Simulation summary

harmonic transition-state theory on rev-vdW-DF2 run on the reaction Mo((CH3)3CN)2(N(CH3)2)2* → Mo((CH3)3CN)2(N(CH3)2)* + N(CH3)2* on Mo(321) precovered with 5.4 CO per nm², 1.67 nm² cell (remark: this method missed its lab check on clean surfaces' barriers; the barrier may be far too high, as the path may not begin at the reactant's lowest pose; may be too fast, as any rise to the separated fragments isn't counted) finished: log₁₀ of the forward rate constant k_f (s⁻¹) at 200 °C = 6.0, log₁₀ of the forward rate constant k_f (s⁻¹) at 300 °C = 7.0, log₁₀ of the forward rate constant k_f (s⁻¹) at 400 °C = 7.6, log10(reaction probability per collision from the gas) at 300 °C, site blocking by the layer ignored = 0.0
harmonic transition-state theory on r2SCAN+rVV10//rev-vdW-DF2 run on cleavage of hydrogen from surface-bound CH3CCHCCH3, with CH3CCHCCH2 and H both staying adsorbed, on Ni2Al3(10-11) terminated by aluminum (remark: the same calculation in rev-vdW-DF2 missed its lab check on barriers) finished: log₁₀ of the forward rate constant k_f (s⁻¹) at 200 °C = 1.2, log₁₀ of the forward rate constant k_f (s⁻¹) at 300 °C = 3.2, log₁₀ of the forward rate constant k_f (s⁻¹) at 400 °C = 4.6, log10 of the reverse rate constant in s⁻¹ at 300 °C, per site at unit coverages = 3.2
harmonic transition-state theory on RPBE//rev-vdW-DF2 run on cleavage of hydrogen from surface-bound CH3CH(CH3)NCH, with CH3C(CH3)NCH and H both staying adsorbed, on NiAl(100) terminated by aluminum finished: log₁₀ of the forward rate constant k_f (s⁻¹) at 200 °C = 2.7, log₁₀ of the forward rate constant k_f (s⁻¹) at 300 °C = 4.5, log₁₀ of the forward rate constant k_f (s⁻¹) at 400 °C = 5.7, log10 of the reverse rate constant in s⁻¹ at 300 °C, per site at unit coverages = 6.3
harmonic transition-state theory on r2SCAN+rVV10//rev-vdW-DF2 run on reaction (Cp)* → cyclo[CCHCHCHCH]* + H* on Al/Cu-terminated θ-CuAl2(101) (remark: the same calculation in rev-vdW-DF2 missed its lab check on barriers) finished: log₁₀ of the forward rate constant k_f (s⁻¹) at 200 °C = -1.3, log₁₀ of the forward rate constant k_f (s⁻¹) at 300 °C = 1.2, log₁₀ of the forward rate constant k_f (s⁻¹) at 400 °C = 3.0, log10 of the reverse rate constant in s⁻¹ at 300 °C, per site at unit coverages = 3.3
harmonic transition-state theory on RPBE//rev-vdW-DF2 run on N2H4(ads) → 2 NH2(ads) on Rh(100) finished: log₁₀ of the forward rate constant k_f (s⁻¹) at 200 °C = 10.5, log₁₀ of the forward rate constant k_f (s⁻¹) at 300 °C = 11.0, log₁₀ of the forward rate constant k_f (s⁻¹) at 400 °C = 11.4, log10 of the reverse rate constant in s⁻¹ at 300 °C, per site at unit coverages = -5.1, log10 of the reactive sticking coefficient at 300 °C = -0.3
harmonic transition-state theory on rev-vdW-DF2 run on bond-breaking step CH3OH* → CH2OH* + H* on oxygen-precovered ruthenium (0001), 11.8 O nm⁻², 1.02 nm² cell (remark: this method missed its lab check on clean surfaces' barriers; the barrier may be too high, as the path starts above the reactants' lowest state) finished: log₁₀ of the forward rate constant k_f (s⁻¹) at 200 °C = 1.1, log₁₀ of the forward rate constant k_f (s⁻¹) at 300 °C = 3.2, log₁₀ of the forward rate constant k_f (s⁻¹) at 400 °C = 4.6, log10 of the reverse rate constant in s⁻¹ at 300 °C, per site at unit coverages = 8.2, log10(reaction probability per collision from the gas) at 300 °C, site blocking by the layer ignored = -7.6
harmonic transition-state theory on RPBE//rev-vdW-DF2 run on reaction Ru(C6H6)(chd)* → Ru(chd)* + C6H6* on Al-terminated RuAl(100) precovered with 22.3 Ru per nm², 1.61 nm² cell, chd: 1,3-cyclohexadiene (remark: the surface itself rearranges; an adsorbate's ring lies on the surface, and has nearly left its metal; it may split as it lands; the saddle has no imaginary mode on a rigid slab; the program warned about an electronic state; the search may have missed a lower arrangement of the layer; an earlier saddle may be higher; may be too fast, as any rise to the separated fragments isn't counted) finished: log₁₀ of the forward rate constant k_f (s⁻¹) at 200 °C = 11.3, log₁₀ of the forward rate constant k_f (s⁻¹) at 300 °C = 11.5, log₁₀ of the forward rate constant k_f (s⁻¹) at 400 °C = 11.7
harmonic transition-state theory on optB88-vdW//rev-vdW-DF2 run on the reaction Hf(cyclo[CCHCHCHCH])Cl* → Hf(cyclo[CCHCHCHCH])* + Cl* on Hf/N-terminated HfN(100) (remark: the same calculation in rev-vdW-DF2 missed its lab check on barriers) finished: log₁₀ of the forward rate constant k_f (s⁻¹) at 200 °C = 0.4, log₁₀ of the forward rate constant k_f (s⁻¹) at 300 °C = 2.5, log₁₀ of the forward rate constant k_f (s⁻¹) at 400 °C = 4.1, log10 of the reverse rate constant in s⁻¹ at 300 °C, per site at unit coverages = 9.8
harmonic transition-state theory on rev-vdW-DF2 run on the reaction IrO(acac)* → Ir(acac)* + O* on Ir(100), acac: acetylacetonate (remark: this method missed its lab check on barriers) finished: log₁₀ of the forward rate constant k_f (s⁻¹) at 200 °C = 5.5, log₁₀ of the forward rate constant k_f (s⁻¹) at 300 °C = 6.8, log₁₀ of the forward rate constant k_f (s⁻¹) at 400 °C = 7.8, log10 of the reverse rate constant in s⁻¹ at 300 °C, per site at unit coverages = 4.4
harmonic transition-state theory on optB88-vdW//rev-vdW-DF2 run on elementary step MoCl4* → MoCl3* + Cl* on the Si termination of tetragonal MoSi2(112) at 5.6 nm⁻² I precoverage, 1.24 nm² cell (remark: the same calculation in rev-vdW-DF2 missed its lab check on clean surfaces' barriers; the surface itself rearranges; the layer rearranges into a higher form than its reference, and a lower one may exist; the barrier may be too high, as the path starts above the reactants' lowest state; the saddle has no imaginary mode on a rigid slab; the search may have missed a lower arrangement of the layer; may be too fast, as any rise to the separated fragments isn't counted) finished: log₁₀ of the forward rate constant k_f (s⁻¹) at 200 °C = 3.5, log₁₀ of the forward rate constant k_f (s⁻¹) at 300 °C = 4.9, log₁₀ of the forward rate constant k_f (s⁻¹) at 400 °C = 6.0
harmonic transition-state theory on r2SCAN+rVV10//rev-vdW-DF2 run on *WO(C2H5)F3 → *WO(C2H4)F3 + *H over W(110) (remark: the same calculation in rev-vdW-DF2 missed its lab check on barriers) finished: log₁₀ of the forward rate constant k_f (s⁻¹) at 200 °C = 5.6, log₁₀ of the forward rate constant k_f (s⁻¹) at 300 °C = 6.9, log₁₀ of the forward rate constant k_f (s⁻¹) at 400 °C = 7.8, log10 of the reverse rate constant in s⁻¹ at 300 °C, per site at unit coverages = -2.4
harmonic transition-state theory on optB88-vdW//rev-vdW-DF2 run on *CH2CH(CH2)O → *CH2CHCH2 + *O over Pt(111) (remark: the same calculation in rev-vdW-DF2 missed its lab check on barriers) finished: log₁₀ of the forward rate constant k_f (s⁻¹) at 200 °C = 1.5, log₁₀ of the forward rate constant k_f (s⁻¹) at 300 °C = 3.6, log₁₀ of the forward rate constant k_f (s⁻¹) at 400 °C = 5.1, log10 of the reverse rate constant in s⁻¹ at 300 °C, per site at unit coverages = 1.0
harmonic transition-state theory on RPBE//rev-vdW-DF2 run on cleavage of bromine from surface-bound SiBr3I, with SiBr2I and Br both staying adsorbed, on Mo5Si3(110) terminated by silicon (remark: DFT didn't follow the whole path; the reactant is unbound in this method, so this means little) finished: log₁₀ of the forward rate constant k_f (s⁻¹) at 200 °C = 10.5, log₁₀ of the forward rate constant k_f (s⁻¹) at 300 °C = 10.9, log₁₀ of the forward rate constant k_f (s⁻¹) at 400 °C = 11.1
harmonic transition-state theory on rev-vdW-DF2 run on the reaction Ti(CH3)Cl3* + Al* → Ti(CH3)Cl2* + AlCl* on Al-terminated Al3Ti(110) precovered with 17.1 Al per nm², 1.4 nm² cell (remark: this method missed its lab check on clean surfaces' barriers; the surface itself rearranges; the layer rearranges into a higher form than its reference, and a lower one may exist; the program warned about an electronic state; the barrier may be too low, as DFT didn't follow the whole path; DFT didn't follow the whole path; may be too fast, as any rise to the separated fragments isn't counted) finished: log10 of the site-normalized forward rate constant in s⁻¹ at unit coverages, 200 °C = 11.3, log10 of the site-normalized forward rate constant in s⁻¹ at unit coverages, 300 °C = 11.5, log10 of the site-normalized forward rate constant in s⁻¹ at unit coverages, 400 °C = 11.6
harmonic transition-state theory on rev-vdW-DF2 run on bond-breaking step that turns adsorbed CH3C(O)CC(CH3)O into adsorbed CH3CCC(CH3)O plus oxygen adatom on Co/Si-terminated CoSi2(110) (remark: this method missed its lab check on barriers; the surface itself rearranges) finished: log₁₀ of the forward rate constant k_f (s⁻¹) at 200 °C = 7.4, log₁₀ of the forward rate constant k_f (s⁻¹) at 300 °C = 8.4, log₁₀ of the forward rate constant k_f (s⁻¹) at 400 °C = 9.2
harmonic transition-state theory on optB88-vdW//rev-vdW-DF2 run on reaction CoCp(CO)2* + O* → Co(CO)2* + cyclo[CH(O)CHCHCHCH]* on Co(0001) (remark: the same calculation in rev-vdW-DF2 missed its lab check on barriers; the path may rise further; a lower path, on which other bonds change too, may exist; only an estimate, as no saddle converged) finished: log10 of the site-normalized forward rate constant in s⁻¹ at unit coverages, 200 °C = -17.7, log10 of the site-normalized forward rate constant in s⁻¹ at unit coverages, 300 °C = -12.5, log10 of the site-normalized forward rate constant in s⁻¹ at unit coverages, 400 °C = -8.8, log10 of the reverse rate constant in s⁻¹ at 300 °C, per site at unit coverages = -3.1
harmonic transition-state theory on rev-vdW-DF2 run on cleavage of AlClI* into AlCl* and I* on Al/Cu-terminated η2-CuAl(001) (setting with b shortest and a longest) (remark: this method missed its lab check on barriers) finished: log₁₀ of the forward rate constant k_f (s⁻¹) at 200 °C = 9.8, log₁₀ of the forward rate constant k_f (s⁻¹) at 300 °C = 10.3, log₁₀ of the forward rate constant k_f (s⁻¹) at 400 °C = 10.6, log10 of the reverse rate constant in s⁻¹ at 300 °C, per site at unit coverages = 9.3
harmonic transition-state theory on RPBE//rev-vdW-DF2 run on the reaction SiBr3N(CH3)2* → SiBr2N(CH3)2* + Br* on Si/Ti-terminated C54-TiSi2(131) (axes a < b < c) (remark: no saddle was found on the path) finished: log₁₀ of the forward rate constant k_f (s⁻¹) at 200 °C = 8.5, log₁₀ of the forward rate constant k_f (s⁻¹) at 300 °C = 9.2, log₁₀ of the forward rate constant k_f (s⁻¹) at 400 °C = 9.8, log10 of the reactive sticking coefficient at 300 °C = -8.8
harmonic transition-state theory on rev-vdW-DF2 run on SiHCl3* → SiCl3* + H* on Ru/Si-terminated RuSi(110) (CsCl-type) with 14.4 Si per nm² already adsorbed, 0.97 nm² cell (remark: this method missed its lab check on clean surfaces' barriers) finished: log₁₀ of the forward rate constant k_f (s⁻¹) at 200 °C = 4.4, log₁₀ of the forward rate constant k_f (s⁻¹) at 300 °C = 5.7, log₁₀ of the forward rate constant k_f (s⁻¹) at 400 °C = 6.6, log10 of the reactive sticking coefficient at 300 °C = -7.0